DFT results

Ge/In0.0625Al0.125Ga0.8125P0.875Sb0.125 grown on Ge(110) by HSE06 + spin-orbit coupling (remark: this method failed a lab check: barrier for electrons) -> electron barrier from the first layer into the second layer 0.297 eV
Ta4AlC3(0001) [P63/mmc] on Cu2MgSiS4(010) [Pmn21] by r2SCAN+rVV10 with HSE06 band edges (remark: this method failed a lab check: a barrier's change between two metals on one substrate) -> n-SBH 1.45 eV, p-SBH 1.66 eV
1L antimonene in contact with W(100) by r2SCAN+rVV10 with HSE06 band edges (remark: the sheet didn't stay whole; this method failed a lab check: a barrier's change between two contacts, against spectra) -> n-SBH 1.14 eV, p-SBH 0.33 eV
amorphous Zr0.8Hf0.2O2 on Ga2AsSb by dielectric-dependent PBE0 (remark: a learned potential made the glass; this method failed its lab check) -> calculated band gap of the dielectric 5.525 eV
VRh3/Si(111) metal-semiconductor junction by r2SCAN meta-GGA -> interfacial energy -1.49 J/m2
Nb3Pt(100) [Pm-3n] on CaHI(001) [P4/nmm] by r2SCAN+rVV10 with HSE06 band edges (remark: this method failed a lab check: a barrier's change between two metals on one substrate) -> n-SBH 0.68 eV, p-SBH 3.24 eV
Ir2Si on AlN(10-10) by r2SCAN with HSE06 band edges (remark: this method failed its lab check) -> n-SBH 2.86 eV, p-SBH 2.74 eV
LaAlO3(01-12) [R-3c] on top of GdTaO4(001) [P2/c] by r2SCAN+rVV10 -> minimum distance across the interface d_min 2.15 angstrom
amorphous Si0.2Hf0.8O2 on top of InGaAs2 by r2SCAN with hybrid band edges (remark: a learned potential made the glass; this method failed its lab check) -> electron barrier from the semiconductor into the insulator 3.099 eV, hole barrier from the semiconductor into the insulator 2.979 eV
Ru/GaN(0001) metal-semiconductor junction by r2SCAN meta-GGA -> interfacial energy 2.33 J/m2
R-3m Ba3As2O8(0001) on P-3m1 CaMg2As2(0001) by r2SCAN+rVV10 with HSE06 band edges -> hole barrier from the film into the substrate -3.88 eV, electron barrier from the substrate into the film 0.54 eV
CuZn/H-terminated diamond(001) metal-semiconductor junction by r2SCAN meta-GGA -> interfacial energy 1.45 J/m2
Co2MnSi(211) [Fm-3m] on top of La2SiO5(10-1) [P21/c] by r2SCAN+rVV10 -> minimum distance across the interface d_min 1.82 angstrom, interface dipole potential step ΔV 1.35 eV
In0.5Ga0.5As0.8125P0.1875/In0.4375Al0.0625Ga0.5As on InP(001) by HSE06 + spin-orbit coupling -> electron barrier from the first layer into the second layer -0.012 eV, hole barrier from the first layer into the second layer -0.025 eV, calculated energy gap of the first layer 0.789 eV, calculated energy gap of the second layer 0.751 eV
ZnSiAs2(110) [I-42d]/CuAlSe2(110) [I-42d] heterointerface by r2SCAN+rVV10 with dielectric-dependent hybrid r2SCAN band edges (remark: not checked against measurements) -> hole barrier from the film into the substrate 0.61 eV, electron barrier from the substrate into the film -0.18 eV
crystalline Tc on amorphous HfO2 with 4.5 O/nm² between them by r2SCAN meta-GGA (remark: a learned potential made the glass; this method failed its lab check) -> eWF 4.422 eV
amorphous Si2Ta2O9 on InGaP2 by dielectric-dependent PBE0 (remark: a learned potential made the glass; this method failed its lab check) -> calculated band gap of the dielectric 6.757 eV
WSi2/Si(111) metal-semiconductor junction, with interfacial Se by r2SCAN with HSE06 band edges (remark: this method failed its lab check) -> n-SBH 0.34 eV, p-SBH 0.78 eV
P63/mmc Ti2AlC(0001) on Pnma GeS(100) by r2SCAN+rVV10 (remark: this method failed a lab check: work of separation) -> ideal work of separation 3.06 J/m2
WSe2(0001) [P63/mmc] on top of CuInSe2(101) [I-42d] by r2SCAN+rVV10 -> ideal work of separation 0.22 J/m2, minimum distance across the interface d_min 3.43 angstrom, interface dipole potential step ΔV -0.05 eV
Sr3SiO5(101) [P4/ncc]/ZrO2(11-1) [P21/c] heterointerface by r2SCAN+rVV10 with HSE06 band edges -> hole barrier from the film into the substrate 0.27 eV, electron barrier from the substrate into the film 0.68 eV
amorphous Al2O3 covered by Ru3Be by r2SCAN with HSE06 band edges (remark: a learned potential made the glass; doubtful) -> p-SBH 4.019 eV
amorphous Al2O3 covered by crystalline Mo by r2SCAN meta-GGA (remark: a learned potential made the glass) -> vacuum work function of the electrode cleaved from the insulator 4.619 eV, unrelaxed work of separation 1.988 J/m2
W(110) [Im-3m] on LaAlO3(110) [Pm-3m] by r2SCAN+rVV10 with HSE06 band edges (remark: this method failed a lab check: a barrier's change between two metals on one substrate) -> n-SBH 1.05 eV, p-SBH 3.82 eV